First-principles data

F6 Fe1 La1 (Fm-3m), -0.8% (110) biaxial strain by PBEsol+DMFT => maximum long-time d-shell magnetic moment in the paramagnetic phase 4.807 μB, largest instantaneous d-shell moment m_inst 4.825 μB
Co1 Ta1 (Pm-3m) by PBEsol+DMFT (remark: not the ground state) => maximum long-time d-shell magnetic moment in the paramagnetic phase 0.806 μB, largest instantaneous d-shell moment m_inst 1.585 μB, mass enhancement m*/m 2.154
Mn2N (P63/mmc), +3.6% biaxial strain in the (0001) plane, other dimensions held by PBEsol+DMFT => maximum long-time d-shell magnetic moment in the paramagnetic phase 0.628 μB, largest instantaneous d-shell moment m_inst 2.171 μB, mass enhancement m*/m 1.773
MnFe2Ni (I4/mmm) by PBEsol+DMFT => maximum long-time d-shell magnetic moment in the paramagnetic phase 1.614 μB, largest instantaneous d-shell moment m_inst 2.556 μB, mass enhancement m*/m 2.947
Al2 Cu1 Pt2 Ru1 (P-4m2) by PBEsol+DMFT => maximum long-time d-shell magnetic moment in the paramagnetic phase 0.404 μB, largest instantaneous d-shell moment m_inst 1.641 μB, mass enhancement m*/m 1.254
Ge2 V2 Y1 (I4/mmm) by PBEsol+DMFT => maximum long-time d-shell magnetic moment in the paramagnetic phase 0.228 μB, largest instantaneous d-shell moment m_inst 1.887 μB, mass enhancement m*/m 1.264
Cr1 Mn2 Ta2 Ti1 (C2/m), using the Ta2CrMn2Co cell parameters by PBEsol+DMFT => maximum long-time d-shell magnetic moment in the paramagnetic phase 0.438 μB, largest instantaneous d-shell moment m_inst 1.992 μB, mass enhancement m*/m 1.333
Co1 Ge1 Mn2 (F-43m) by PBEsol+DMFT => maximum long-time d-shell magnetic moment in the paramagnetic phase 3.321 μB, largest instantaneous d-shell moment m_inst 3.525 μB
orthorhombic copper germanate, -1% [010] uniaxial strain by PBEsol+DMFT (remark: not the ground state) => maximum long-time d-shell magnetic moment in the paramagnetic phase 0.860 μB, largest instantaneous d-shell moment m_inst 0.939 μB
Ba1 Cu3 O5 Sr1 (Amm2) by PBEsol+DMFT => maximum long-time d-shell magnetic moment in the paramagnetic phase 0.385 μB, largest instantaneous d-shell moment m_inst 0.913 μB, mass enhancement m*/m 3.218
VS (vanadium monosulfide) (Pnma), +1% (001) biaxial strain by PBEsol+DMFT => maximum long-time d-shell magnetic moment in the paramagnetic phase 0.411 μB, largest instantaneous d-shell moment m_inst 1.892 μB, mass enhancement m*/m 1.505
Ag4 Nb1 (I4/m), -2% (001) biaxial strain by PBEsol+DMFT => maximum long-time d-shell magnetic moment in the paramagnetic phase 0.737 μB, largest instantaneous d-shell moment m_inst 1.987 μB, mass enhancement m*/m 1.445
PdSeO3 (palladium selenite) (P2_1/m) by PBEsol+DMFT => maximum long-time d-shell magnetic moment in the paramagnetic phase 0.026 μB, largest instantaneous d-shell moment m_inst 0.789 μB
Hf1 Ni2 P2 (I4/mmm) by PBEsol+DMFT => maximum long-time d-shell magnetic moment in the paramagnetic phase 0.000 μB, largest instantaneous d-shell moment m_inst 0.949 μB, mass enhancement m*/m 1.072
CoTeI (Pmmn) by PBEsol+DMFT => maximum long-time d-shell magnetic moment in the paramagnetic phase 0.209 μB, largest instantaneous d-shell moment m_inst 1.357 μB, mass enhancement m*/m 1.540
Hf1 Ru1 Si2 Ti1 (I-4m2) by PBEsol+DMFT => maximum long-time d-shell magnetic moment in the paramagnetic phase 0.137 μB, largest instantaneous d-shell moment m_inst 1.598 μB, mass enhancement m*/m 1.113
Sn1 Ti1 (P6/mmm) by PBEsol+DMFT => maximum long-time d-shell magnetic moment in the paramagnetic phase 0.449 μB, largest instantaneous d-shell moment m_inst 1.693 μB, mass enhancement m*/m 1.532
V2AlC (vanadium aluminum carbide) (R-3m) by PBEsol+DMFT => maximum long-time d-shell magnetic moment in the paramagnetic phase 0.219 μB, largest instantaneous d-shell moment m_inst 1.801 μB, mass enhancement m*/m 1.247
Ni1 V1 (Pm-3m), using the MoV cell parameters by PBEsol+DMFT => maximum long-time d-shell magnetic moment in the paramagnetic phase 1.630 μB, largest instantaneous d-shell moment m_inst 2.479 μB, mass enhancement m*/m 2.671
Co2 Nb1 Ru3 (P-6m2) by PBEsol+DMFT => maximum long-time d-shell magnetic moment in the paramagnetic phase 0.625 μB, largest instantaneous d-shell moment m_inst 1.718 μB, mass enhancement m*/m 1.639
Cu3 Ru2 (I4/mmm) by PBEsol+DMFT => maximum long-time d-shell magnetic moment in the paramagnetic phase 0.280 μB, largest instantaneous d-shell moment m_inst 1.567 μB, mass enhancement m*/m 1.267
Co2 Si1 Sn2 (P-3m1) by PBEsol+DMFT => maximum long-time d-shell magnetic moment in the paramagnetic phase 0.120 μB, largest instantaneous d-shell moment m_inst 1.347 μB, mass enhancement m*/m 1.257
Mn4 Sc1 Ti1 (F-43m), -3% (111) biaxial strain by PBEsol+DMFT => maximum long-time d-shell magnetic moment in the paramagnetic phase 0.739 μB, largest instantaneous d-shell moment m_inst 2.130 μB, mass enhancement m*/m 1.567
Fe3 Ge1 Rh4 (P4/mmm), pressure: 8 GPa by PBEsol+DMFT => maximum long-time d-shell magnetic moment in the paramagnetic phase 2.848 μB, largest instantaneous d-shell moment m_inst 3.003 μB
Ru1 Si2 (P4/mmm) by PBEsol+DMFT => maximum long-time d-shell magnetic moment in the paramagnetic phase 0.057 μB, largest instantaneous d-shell moment m_inst 1.394 μB, mass enhancement m*/m 1.080
Co1 Si2 W1 Zr1 (I-4m2), (110) biaxial strain, ε_∥ = +3%, ε_⊥ = 0 by PBEsol+DMFT => maximum long-time d-shell magnetic moment in the paramagnetic phase 0.725 μB, largest instantaneous d-shell moment m_inst 1.561 μB, mass enhancement m*/m 1.618
Cr1 Nb1 O6 Sr2 (C2/m), pressure: 6 GPa by PBEsol+DMFT (remark: not the ground state) => maximum long-time d-shell magnetic moment in the paramagnetic phase 2.859 μB, largest instantaneous d-shell moment m_inst 3.024 μB
Fe7 Ni1 (Im-3m) by PBEsol+DMFT => maximum long-time d-shell magnetic moment in the paramagnetic phase 2.076 μB, largest instantaneous d-shell moment m_inst 2.503 μB
Pd4 Sn1 (P2/m) by PBEsol+DMFT => maximum long-time d-shell magnetic moment in the paramagnetic phase 0.017 μB, largest instantaneous d-shell moment m_inst 0.663 μB, mass enhancement m*/m 1.038
Au9 Hf2 Ti1 (P-3m1) by PBEsol+DMFT => maximum long-time d-shell magnetic moment in the paramagnetic phase 1.380 μB, largest instantaneous d-shell moment m_inst 1.997 μB, mass enhancement m*/m 1.566
As1 Cu1 Pd1 S1 (P4/nmm) by PBEsol+DMFT => maximum long-time d-shell magnetic moment in the paramagnetic phase 0.022 μB, largest instantaneous d-shell moment m_inst 0.847 μB, mass enhancement m*/m 1.020
Na1 Rh1 S2 (P-3m1) by PBEsol+DMFT => maximum long-time d-shell magnetic moment in the paramagnetic phase 0.044 μB, largest instantaneous d-shell moment m_inst 1.159 μB